PBE+D3 run on AlB₅As₆ (space group Amm2) finished: volume = 20 Å³ per atom
PET-OMat-S (machine-learned potential) run on InAg₂Ni (space group P3m1) finished: bulk modulus = 81 GPa
GGA-PBEsol run on Ti₃SnPb₂O₉ (space group P4/mmm) finished: lattice constant a = 3.913 Å, lattice constant c = 11.74 Å, density = 7.580 g/cm³, mean distance to the nearest neighbour = 2.116 Å
r²SCAN run on ordered Si₀.₅Ge₂.₅N₄ (space group Cc), -0.8% biaxial strain in the (001) plane finished: volume = 12 Å³ per atom
r²SCAN+rVV10 run on MoVTa (space group P3m1) finished: computed band gap = 0.0 eV
r²SCAN run on ordered Ba₀.₅Ca₀.₅ZrO₃ (space group P4/mmm) finished: formation energy = -3.6 eV per atom
PET-OMAD-S (machine-learned potential) run on InCdSn₂ (space group Fm3̄m) finished: formation energy = 0.1 eV per atom
revTPSS run on A15 trivanadium silicide finished: density of states within about 0.2 eV of the Fermi level = 1.516 states/eV per atom
PBE+D3 run on ordered Ge₁.₅Si₁.₅N₄ (space group P6̄) finished: volume = 12 Å³ per atom
LDA run on Cu₄PtEr (space group F4̄3m) finished: volume = 13 Å³ per atom
r²SCAN run on Cd5SeTe4 (space group I-4), +4.5% uniaxial strain along [110] finished: electron effective mass = 0.09 electron masses
r²SCAN run on SnZrCa₂O₆ (space group P4/mmm) finished: electron effective mass = 0.34 electron masses
LDA run on ordered MgSn₀.₅Si₀.₅N₂ (space group I4̄) finished: electron effective mass = 0.28 electron masses
GGA-PBEsol run on Al₅Ni (space group C2/m), +1.5% biaxial strain in the (001) plane finished: volume = 15 Å³ per atom
GGA-PBEsol run on defect chalcopyrite mercury gallium telluride finished: volume = 31 Å³ per atom
PET-OMAD-S (machine-learned potential) run on ordered Ba₀.₅Sr₀.₅HfO₃ (space group P4/mmm), +3% biaxial strain in the (110) plane finished: energy relative to the unstrained cell = 23.68 meV/atom, mean in-plane stress, positive in tension = 8.610 GPa
GGA-PBEsol run on Co₄Fe₃Mn (space group Cm), +0.8% biaxial strain in the (001) plane finished: magnetic moment = 2.1 μB per atom
r²SCAN run on Nb3MoO8 (space group Cmmm), -3% biaxial strain in the (100) plane, other dimensions held finished: magnetic moment = 0.2 μB per atom
vdW-DF-cx run on paraelectric lithium niobate finished: energy relative to the R-3 structure = 11.61 meV/atom
GGA-PBE run on ordered Mg₀.₅Zn₀.₅O (space group P4̄m2) finished: volume = 12 Å³ per atom
GGA-PBEsol run on CoFeB₂ (space group I4̄m2), -0.5% uniaxial strain along [100] finished: density of states within about 0.2 eV of the Fermi level = 0.564 states/eV per atom, spin polarisation near the Fermi level = -42.88 %, largest spin moment on one atom = 1.469 μB, energy relative to the unstrained cell = 0.180 meV/atom, uniaxial stress, positive in tension = -1.567 GPa
HSE06@PBE run on ordered CdS₀.₅Se₀.₅ (space group Cm) finished: computed band gap = 1.5 eV
GGA-PBEsol run on Ti₃NbSi₃Ge (space group Pm), +1% uniaxial strain along [100] finished: lattice constant a = 4.451 Å, lattice constant b = 3.575 Å, lattice constant c = 7.511 Å, density = 5.468 g/cm³, mean distance to the nearest neighbour = 2.571 Å, shortest distance from Ti to its first shell of neighbours = 2.514 Å
GGA-PBE run on rhodium silicide (RhSi) (space group P2₁/c), -2.25% biaxial strain in the (001) plane (remark: doubtful) finished: energy relative to the unstrained cell = 16.06 meV/atom
GLLB-SC run on ordered PbMo₀.₅W₀.₅O₄ (space group I4̄), -3% uniaxial strain along [110] (remark: doubtful) finished: electron effective mass = 1.66 electron masses
GGA-PBEsol run on CuBr, sheet finished: electron affinity = 3.8 eV
GGA-PBE run on arsenopyrite iron arsenic sulfide, -1.5% biaxial strain in the (100) plane (remark: doubtful) finished: static dielectric constant = 36
MACE-MPA-0 (machine-learned potential) run on cobalt monogermanide (CoGe) (space group Pnma) finished: volume = 13 Å³ per atom
GGA-PBEsol run on AlGa₂P₂Sb (space group P3m1) finished: elastic constant C44 = 34.96 GPa, Poisson's ratio (Hill average) = 0.268, Vickers hardness (empirical estimate) = 5.832 GPa, longitudinal speed of sound in a polycrystal = 5.361 km/s, transverse speed of sound in a polycrystal = 3.019 km/s, elastic Debye temperature = 352.3 K
revPBE+D3(BJ) run on Sb₂AsPO₁₀ (space group C2), -1.5% uniaxial strain along [001] finished: hole mass (harmonic mean over directions) = 2.677 m_e
PET-OMat-S (machine-learned potential) run on NiAgSb₂ (space group P3̄m1) finished: elastic constant C44 = 30.77 GPa, Poisson's ratio (Hill average) = 0.343, longitudinal speed of sound in a polycrystal = 3.824 km/s, transverse speed of sound in a polycrystal = 1.869 km/s, elastic Debye temperature = 227.0 K
GGA-PBEsol run on FeB-type zirconium monosilicide finished: density of states within about 0.2 eV of the Fermi level = 0.257 states/eV per atom, shear modulus (Hill average) = 99.66 GPa, Young's modulus (Hill average) = 245.4 GPa, Poisson's ratio (Hill average) = 0.231, longitudinal speed of sound in a polycrystal = 7.056 km/s, transverse speed of sound in a polycrystal = 4.173 km/s